ωB97M-V//ωB97X-D3(BJ) run on gas-phase dissociation PbMe2⁺ → PbMe⁺ + CH3 (remark: not checked against measurements) finished: 0 K dissociation energy = 0.92 eV
r²SCAN run on cubic TaC (Fm3̄m), one N atom captured by the C monovacancy, N coordinated by 6 Ta finished: energy quantum of the softest of the three localised nitrogen vibrations with the host held fixed = 54 meV, intermediate ħω of the three localized N modes in a rigid host lattice = 54 meV, highest vibrational mode energy ħω of N (host atoms fixed) = 54 meV
optB88-vdW//rev-vdW-DF2 run on CH₃N(C)CHCHN(CH₂)CH₂* → CH₂N(CH₂)CHCH* + CH₃NC* reaction on nickel-terminated δ-Ni₂Si(100) (axes b < a < c) (remark: not checked against measurements) finished: energy of reaction with all species adsorbed separately = -0.42 eV
PBEsol run on CaTiO₃ in the perovskite structure with 2 La and 2 Ga substituting for Ca and Ti, respectively, per 8 f.u., single quasirandom configuration, fully relaxed at zero pressure (remark: not checked against measurements; the perovskite cell's tilts and polarity may come from its cation order) finished: relative energy ΔE referenced to 0.75 perovskite CaTiO₃ and 0.25 perovskite LaGaO₃ = 17.8 meV per formula unit
binary-encounter-Bethe (BEB) theory on Hartree-Fock orbitals with an ωB97M-V threshold run on gaseous C6H5Cl, name: chlorobenzene (remark: not checked against measurements) finished: electron energy at the peak of the ionisation cross section = 74 eV
a collision-limit estimate on PBE0-D3(BJ) run on gas-phase reaction Ru(iPr-fmd)2 → Ru(iPr-fmd) + iPr-fmd, iPr-fmd: N,N'-diisopropylformamidinato (remark: not checked against measurements; a ground state's spin is unsure) finished: log10 k∞ (s⁻¹), upper bound, 200 °C = -24.5, log10 k∞ (s⁻¹), upper bound, 300 °C = -16.4, log10 k∞ (s⁻¹), upper bound, 400 °C = -10.7
r²SCAN run on amorphous indium gallium zinc oxide with an atomic ratio of In:Ga:Zn = 4:2:3, O atom (neighbours Ga at 1.81 Å (which has 4 O), Zn at 2.05 Å (4 O), In at 2.14 Å (6 O)), quenched sample no. 4, free of defects (remark: not checked against measurements; a learned potential made the glass) finished: initial-state chemical shift of the O 1s binding energy from its mean in the defect-free film = -0.24 eV
HSE06//r²SCAN+rVV10 run on hydroxylated β-Ga₂O₃(010) (initially 5.8 terminal and 5.8 bridging OH/nm²) with 11.6 OH/nm² replaced by F, reaction OH(surface) + 1/2 F2(g) → F(surface) + 1/2 O2(g) + 1/2 H2(g), periodic surface cell, 1.37 nm² in area (remark: not checked against measurements; a rebuilt layer, which a real surface needn't reach) finished: ΔEr averaged over coverage from 0 to this value = -0.44 eV
PW6B95-D3(BJ)//ωB97X-D3(BJ) run on the reactant complex of the gas-phase ligand exchange SiHCl3 + AlCl3 → SiCl4 + AlHCl2, singlet (remark: not checked against measurements) finished: 298 K enthalpy referenced to the isolated reactants = -38.9 kJ mol⁻¹
harmonic transition-state theory on optB88-vdW//rev-vdW-DF2 run on the reaction AlH3* → AlH2* + H* on Cu(111) (remark: the same calculation in rev-vdW-DF2 missed its lab check on barriers) finished: base-10 logarithm of the forward reaction rate constant in s⁻¹ at 200 °C = 12.6, base-10 logarithm of the forward reaction rate constant in s⁻¹ at 300 °C = 12.7, base-10 logarithm of the forward reaction rate constant in s⁻¹ at 400 °C = 12.7, log₁₀(k_−1/s⁻¹), reverse step, per site with θ = 1 for each reacting adsorbate, T = 300 °C = 12.2, log₁₀ of the surface reaction probability per collision from the gas phase at 300 °C = 0.0
HSE06-D3(BJ)//r²SCAN+rVV10 run on hydroxylated monoclinic HfO2(-111), with 2.3 terminal OH and 2.3 bridging OH per nm², reaction SiMe3(NMe2) → SiMe3* + NMe2* (with further changes of bonds; SiMe3(NMe2) = (dimethylamino)trimethylsilane), 1.31 nm² cell (remark: r2SCAN+rVV10 missed its lab check on barriers; a lower path may exist) finished: activation barrier relative to the adsorbed state = 1.23 eV, ETS relative to the separated reactants = -0.09 eV
HSE06 run on AlN, Auᵢ defect (remark: a lower state may be missing; spin-orbit coupling matters here, and is left out; less sure for a partly filled d or f shell; a charge may not be stable; the host's gap may be too narrow; this method missed its lab check) finished: double donor level (2+/+) above Ev = 0.18 eV, double donor level (2+/+) below Ec = 5.41 eV
optB88-vdW//rev-vdW-DF2 run on dissociation of adsorbed SiCl₂OCH(CH₃)₂ into adsorbed SiClOCH(CH₃)₂ and adsorbed Cl on the Si-terminated (021) surface of C49-TiSi₂ (indexed with a < c < b) (remark: not checked against measurements) finished: energy of reaction with all species adsorbed separately = -0.32 eV
r²SCAN with a full core hole run on amorphous InGaO_x (In/Ga = 3/1), O atom (neighbours In at 2.07 Å (which has 6 O), In at 2.15 Å (6 O), In at 2.26 Å (6 O)), defect-free quenched configuration #2, spectral broadening 1 eV, measured ZnO peak used as the energy calibration standard (remark: not checked against measurements; a learned potential made the glass) finished: O K-edge absorption cross section at the 1st of 3 peaks = 0.98 Mb, O K-edge absorption cross section at the 2nd of 3 peaks = 0.87 Mb, photoabsorption cross-section σ at the 3rd of 3 O K-edge peaks = 0.41 Mb
rev-vdW-DF2 run on Cu_5/H:Ge(100)-(2×1), each dimer atom singly H-capped, lowest-energy structure found, unreacted with the surface (remark: the same calculation in r2SCAN+rVV10 missed its lab check; an atom lies within the surface; includes the cost of raising sunken adatoms to the surface; rests on an intact structure that is metastable against reacting with the surface) finished: energy gain per atom on clustering of isolated adatoms (positive if clustering is favorable) = 0.75 eV
LAK ΔSCF on r²SCAN geometries run on amorphous indium gallium zinc oxide with an atomic ratio of In:Ga:Zn = 2:1:1, metal atom (of those within 4 Å) whose 1s level changes most at interstitial H (charge +1) (remark: not checked against measurements; a learned potential made the glass; some sites include a lasting rearrangement of the glass) finished: dispersion (1 s.d.) of indium 3d core-level shifts among the 17 such sites occupied by indium = 0.32 eV